First-principles data

We ran r2SCAN+rVV10 on monoclinic BiRuSe (bismuth ruthenium selenide) (P21/c, #14) and found that its average volume per atom is 20.9 Å³/atom.